Formula, Space group, Method, Heat of formation [eV atom⁻¹]
tetragonal Ni₉Mn₂Sb, P4/mmm, PBEsol, -0.1